{"compound": "hydroxylated monoclinic-phase HfO₂ (1̄11), OH site density 2.3 per nm² terminal plus 2.3 per nm² bridging", "system": "reaction O-H* + HfCp(NMe2)3 → O-Hf(NMe2)3* + CpH (first ligand exchange), 1.31 nm² cell", "method": "r²SCAN+rVV10", "length of the new Hf-O bond in the product [Å]": 1.92}
{"compound": "antipolar orthorhombic (Pbca) ZrO2 with Ti on 6.25% of the cation sites", "system": "clamped to the polar phase's (001) plane at +2% biaxial strain, in its own lowest orientation, one quasi-random Zr30Ti2O64 cell", "method": "LDA", "remark": "not checked against measurements", "shortest edge of the pseudocubic cell [Å]": 4.882, "middle edge of the pseudocubic cell [Å]": 5.095, "longest edge of the pseudocubic cell [Å]": 5.305}
{"compound": "wurtzite Al₀.₇₅Sc₀.₂₅N doped with 2.08% Gd on the cation sites", "system": "stress-free, one quasi-random Al35Sc12GdN48 cell", "method": "r²SCAN+rVV10", "density [g/cm³]": 3.522, "effective polar phonon frequency (perpendicular to c) [cm-1]": 617, "effective polar phonon frequency (along c) [cm-1]": 510}
{"compound": "amorphous SiO2", "system": "reaction Si-O + CH3OH → Si-OCH3 + H-O of one molecule with one Si-O bond, at one 1.61 Å bond picked as typical, with the attacked Si bonded to 4 O, and the leaving O to 2 Si at an angle of 158° to the bond", "method": "PBE0-D3(BJ) on r²SCAN+rVV10 geometries", "remark": "a learned potential made the glass", "calculated gap of the cell at Γ (before the molecule comes) [eV]": 8.24, "calculated gap of the cell at Γ (with the molecule beside it, before it reacts) [eV]": 6.57, "calculated gap of the cell at Γ (at the transition state) [eV]": 7.35, "calculated gap of the cell at Γ (in the product) [eV]": 7.83}
{"compound": "the reaction Mo((CH3)3CN)2(N(CH3)2)2* → Mo((CH3)3CN)(N(CH3)2)2* + (CH3)3CN* on Mo(110) precovered with 3.4 C2H5 per nm²", "system": "1.75 nm² cell", "method": "rev-vdW-DF2", "remark": "this method missed its lab check on clean surfaces' barriers; the layer rearranges into a higher form than its reference, and a lower one may exist", "activation barrier from the adsorbed reactant [eV]": 0.67}
{"compound": "initially bare Ir(100), after adsorbing 20.4 H per nm²", "system": "reaction H(g) → H(surface), 1.18 nm² cell", "method": "rev-vdW-DF2//r²SCAN+rVV10", "remark": "r2SCAN+rVV10 missed its lab check", "mean reaction energy (from zero up to this coverage) [eV]": -2.99}
{"compound": "bare Cu(111)", "system": "C atom (bonded to 3 F and C; one of 2 alike) of intact adsorbed hexafluoroacetylacetone (enol), coverage 1.14 per nm²", "method": "r²SCAN ΔSCF on r²SCAN+rVV10 geometries", "remark": "its lab check passed, but had no case like this", "core-level C 1s binding energy (from the Fermi level, calibrated to one measured line) [eV]": 291.25}
{"compound": "substitutional N on the O site in amorphous In-Zn-O (In:Zn = 1:1)", "system": "at an O site originally bonded to In at 2.08 Å, In at 2.09 Å, In at 2.26 Å, In at 2.33 Å", "method": "HSE06", "remark": "a learned potential made the glass; not checked against measurements, and a related check on crystals missed; a single hole may be bound too weakly; one site in one model; includes a lasting rearrangement of the glass", "effective correlation energy U [eV]": -0.02}
{"compound": "gaseous HfCp2(OH)", "system": "name: bis(cyclopentadienyl)(hydroxo)hafnium", "method": "B2GP-PLYP-D3(BJ)//ωB97X-D3(BJ)", "remark": "not checked against measurements", "vertical ionization energy [eV]": 5.51, "adiabatic ionization energy [eV]": 5.46}
{"compound": "Si", "system": "Fe on a lattice site (FeSi), charge 0, spin 2, about Cs symmetry, nucleus: Si with 3 Si at 2.33 to 2.37 Å and 1 Fe at 2.39 Å, 2.39 Å from the atom with the most spin, mean of 2 alike", "method": "r²SCAN on HSE06 geometries", "remark": "the isotropic part lacks core polarization", "isotropic ²⁹Si hyperfine coupling a [MHz]": -2.89, "axial ²⁹Si hyperfine coupling b (A∥ = a + 2b) [MHz]": -2.69}
{"compound": "amorphous ternary oxide containing gallium and zinc in a mole ratio of 2 to 1", "system": "Ga atom (with a share of the trapped electrons; neighbours O at 1.86, 1.86 and 2.10 Å; nearest metal Ga at 2.38 Å; 2.36 Å from the defect) at interstitial H (charge -1; as a hydroxyl; nearest metals Ga at 2.4 Å, Ga at 2.4 Å, Ga at 2.5 Å, Ga at 2.5 Å and Ga at 2.6 Å)", "method": "LAK ΔSCF on r²SCAN geometries", "remark": "not checked against measurements; a learned potential made the glass; metals trap two of the electrons, and in HSE06 such forms are almost never as stable as charge +1; without the cell's charged background, about 0.2 eV higher per unit of positive charge", "core-level Ga 2p binding-energy shift (relative to its element's mean in the defect-free film) [eV]": -0.20}
{"compound": "gas-phase protolysis Ni(tmeda)Cl2 + HI → Ni(tmeda)ClI + HCl", "system": "tmeda: tetramethylethylenediamine", "method": "transition-state theory with Eckart tunneling on ωB97M-V//ωB97X-D3(BJ)", "remark": "this method missed its lab check on rates", "log10 of the reaction probability per collision (100 °C, high-pressure limit)": -4.5, "log10 of the reaction probability per collision (200 °C, high-pressure limit)": -4.5, "log10 of the reaction probability per collision (300 °C, high-pressure limit)": -4.5, "log10 of the reaction probability per collision (400 °C, high-pressure limit)": -4.5}
{"compound": "perovskite SrTiO3 with 3 Ba for Sr in 4 formula units", "system": "lowest arrangement found, (001) film at +2% biaxial strain, space group Pmm2, pseudocubic axes a ≤ b", "method": "r²SCAN+rVV10", "remark": "not checked against measurements; for one orientation of the dopants", "lattice constant a [Å]": 4.058, "lattice constant b [Å]": 4.058, "lattice constant c [Å]": 3.904, "volume per formula unit [Å³]": 64.28, "mean bond angle at the anions that join octahedra [degrees]": 171.2}
{"compound": "amorphous indium gallium zinc oxide with an atomic ratio of In:Ga:Zn = 1:1:4", "system": "O atom (bonded to 1 In and 3 Zn; 3.12 Å from the defect) at interstitial H (charge -1; as a hydroxyl; nearest metals Zn at 2.2 Å, Zn at 2.7 Å, In at 2.7 Å, Zn at 2.7 Å and Zn at 2.8 Å)", "method": "r2SCAN", "remark": "such values missed their lab check; a learned potential made the glass; it may ionize in a larger cell; metals trap two of the electrons, and in HSE06 such forms are almost never as stable as charge +1", "quadrupole coupling C_Q of ¹⁷O [MHz]": 3.34, "field-gradient asymmetry η": 0.59}
{"compound": "TiN(111) with a mixed O/OH termination (O:OH = 2:1) filling all sites of the next N layer", "system": "F atom (in F4S, which has no bond to the surface; bonded to S; accepting an H bond from O; one of 2 alike) of reacted SF6 (split into F4S (with no bond to the surface) and 2 × F (on Ti)), coverage 1.08 per nm²", "method": "r²SCAN+rVV10", "remark": "an idealized termination; other products may be lower", "bond length F-S [Å]": 1.76, "hydrogen-bond length from H to its acceptor (accepted from O) [Å]": 1.76, "height above the adsorbate-free surface's top heavy atom [Å]": 2.5}
{"compound": "low-density a-InGaZnO₄ (ρ = 4.75 g/cm³)", "system": "O atom (bonded to 1 In, 1 Ga and 1 Zn; 2.75 Å from the defect) at an O vacancy holding one H (charge -1; as H on metal; the missing O was bonded to 2 In and 1 Zn; nearest metals In at 2.1 Å, In at 2.1 Å, Zn at 2.2 Å, Zn at 2.7 Å and Zn at 3.6 Å)", "method": "HSE06 on r²SCAN geometries", "remark": "such values missed their lab check; a learned potential made the glass; metals trap two of the electrons, and in HSE06 such forms are almost never as stable as charge +1", "quadrupole coupling C_Q of ¹⁷O [MHz]": -5.61}
{"compound": "the reaction RuHCl(CO)3* → RuCl(CO)3* + H* on Ru(0001)", "method": "optB88-vdW//rev-vdW-DF2", "remark": "the same calculation in rev-vdW-DF2 missed its lab check; a ligand is bound by another atom than usual", "activation barrier from the adsorbed reactant [eV]": 0.28}
{"compound": "bare W(110)", "system": "tetrakis(dimethylamido)hafnium adsorbed on a full inhibitor layer of trimethoxy(propyl)silane (bound by Si(nPr)(OMe)3 → SiC5H13O2* + CH2O* + ½ H2; 2.0 per nm²), 1.48 nm² cell", "method": "transition-state theory on r²SCAN+rVV10", "remark": "not checked against measurements; the inhibitors move aside, over an unknown barrier; with estimated vibrations", "Arrhenius activation energy of molecular desorption (250 °C) [eV]": 0.78, "log10 of the prefactor of molecular desorption in s⁻¹ (250 °C)": 19.1, "log10 of the rate constant of molecular desorption in s⁻¹ (150 °C)": 9.8, "log10 of the rate constant of molecular desorption in s⁻¹ (250 °C)": 11.6, "log10 of the rate constant of molecular desorption in s⁻¹ (350 °C)": 12.8}
{"compound": "an adlayer of atomic Mo on Si-terminated tetragonal MoSi2(112)", "system": "1.24 nm² cell", "method": "optB88-vdW//rev-vdW-DF2", "remark": "not checked against measurements; at best metastable in rev-vdW-DF2; lies above a mixture of thinner and denser layers in rev-vdW-DF2; may be far too high, as forms that rebuild the surface were set aside", "mean formation energy per adsorbate (11.3 per nm², against Mo(s)) [eV]": 0.65}
{"compound": "the fcc Ir(111) / 4 atomic planes of rock-salt HfN(001) / fcc Ir(111) junction", "system": "listed from the bottom up, matched at 5:3:5 surface cells, strained by up to 2.7%, each crystal's close-packed rows turned from the last one's by 14° then 14°, the two leads aligned", "method": "PBEsol + spin-orbit coupling + Landauer transport", "remark": "the same calculation in r2SCAN missed its lab check on sharp joins of pure metals; an idealized interface", "specific resistance [fΩ m²]": 21.8, "mean electron reflection probability [%]": 97.6, "Landauer conductance per area [×10¹⁵ S/m²]": 0.04480}
{"compound": "W2C", "space_group": "P-31m", "system": "W migration by the vacancy mechanism, self-diffusion", "method": "RPBE on r²SCAN geometries", "remark": "not checked against measurements; activation energies built on it missed their lab check", "migration barrier (along [001]) [eV]": 2.69, "upper bound on the migration barrier (in all three dimensions) [eV]": 3.06}
{"compound": "t-phase ZrO₂ (space group P42/nmc) with 12.5 cation% Al and 6.25 cation% Mo", "system": "stress-free, one quasi-random Zr26Al4Mo2O64 cell", "method": "LDA", "remark": "the same calculation in r2SCAN+rVV10 missed its lab check; the tetragonal cell is distorted, and is tetragonal only on average", "mean static permittivity (at fixed strain)": 30.6, "lowest principal static permittivity (at fixed strain)": 20.8, "middle principal static permittivity (at fixed strain)": 30.9, "highest principal static permittivity (at fixed strain)": 40.1}
{"compound": "tin cluster (n = 4) on a monolayer MoS₂ support", "system": "lowest form found, unreacted with the surface", "method": "PBEsol", "remark": "the same calculation in r2SCAN+rVV10 missed its lab check; the program warned about an electronic state", "binding energy per atom against free atoms (positive if bound) [eV]": 2.66}
{"compound": "Nb(CH₃O)₄ adsorbed on the Si-terminated NbSi₂(101̄2) surface", "method": "rev-vdW-DF2", "remark": "this method missed its lab check; some starts fell apart, so it may be short-lived", "formation energy (against Nb(s), CH4(g), H2O(g) and H2(g)) [eV]": -0.20}
{"compound": "monoclinic (P21/c) ZrO2 with Sc on 6.25% of the cation sites and Mo on 3.12% of the cation sites", "system": "stress-free, one quasi-random Zr29Sc2MoO64 cell", "method": "LDA", "remark": "not checked against measurements", "shortest edge of the pseudocubic cell [Å]": 5.073, "middle edge of the pseudocubic cell [Å]": 5.169, "longest edge of the pseudocubic cell [Å]": 5.230}
{"compound": "single Ta adatom on D022-Al₃Ta(101) with Al termination", "system": "ideal cut, lowest-energy termination", "method": "PBEsol", "remark": "not checked against measurements; its lowest form is Ta on Al's site plus Al adatom; this ideal face wouldn't be stable in equilibrium", "effective formation energy (against the bulk, stoichiometric crystal at 300 °C) [eV]": 0.25}
{"compound": "Al₂O₃", "space_group": "R3̄c", "system": "corundum-type structure, in compression along [10-10], other stresses relaxed", "method": "r2SCAN", "volume change (at 12% compressive strain) [%]": -6.6, "volume change (at 14% compressive strain) [%]": -7.8, "volume change (at 16% compressive strain) [%]": -8.9, "volume change (at 18% compressive strain) [%]": -10.2}
{"compound": "amorphous ternary oxide containing gallium and zinc in a mole ratio of 1 to 5", "system": "Zn atom (bonded to 4 O; 3.74 Å from the defect) at an O vacancy holding two H (charge 0; as two H on metals; the missing O was bonded to 4 Zn; nearest metals Zn at 1.7 Å, Zn at 1.8 Å, Zn at 2.8 Å, Zn at 2.9 Å and Zn at 3.7 Å)", "method": "LAK on r²SCAN geometries", "remark": "such values missed their lab check; a learned potential made the glass; the sign means little, as η is near 1", "quadrupole coupling C_Q of ⁶⁷Zn [MHz]": -21.2}
{"compound": "Co", "space_group": "P6₃/mmc", "system": "randomly located hydrogen interstitial defects (H_i), 3.1 per 100 lattice sites, begun with parallel moments", "method": "PBEsol", "density of states at the Fermi level [states/(eV atom)]": 0.82}
{"compound": "amorphous In-Ga-Zn oxide (In:Ga:Zn = 1:3:2)", "system": "O atom (bonded to 4 Zn; 2.48 Å from the defect) at an O vacancy holding two H (charge +2; as one H on metal and a hydroxyl; the missing O was bonded to 1 In, 1 Ga and 2 Zn; nearest metals Ga at 1.7 Å, Zn at 2.1 Å, Zn at 2.3 Å, In at 2.8 Å and Ga at 3.5 Å)", "method": "r2SCAN", "remark": "not checked against measurements; a learned potential made the glass; without the cell's charged background, about 0.2 eV higher per unit of positive charge; with the core hole its sign may differ", "initial-state O 1s binding-energy shift (relative to its element's mean in the defect-free film) [eV]": -0.06, "initial-state O 1s binding-energy shift (relative to the same atom without the defect) [eV]": 0.60}
{"compound": "atomic C adsorbed on Si-terminated PtSi(011) (axes b < a < c)", "method": "r²SCAN+rVV10//rev-vdW-DF2", "remark": "the same calculation in rev-vdW-DF2 missed its lab check", "formation energy (against CH4(g) and H2(g)) [eV]": 3.51}
{"compound": "otherwise H-covered 4H-SiC(11-20)", "system": "reaction H(g) + CH3* → CH4(g) (abstraction by a radical) at a surface Si atom, a neighbouring C bears H, 1.07 nm² cell", "method": "RPBE//r²SCAN+rVV10", "remark": "not checked against measurements", "reaction energy (from the separated reactants to the separated products) [eV]": -1.51}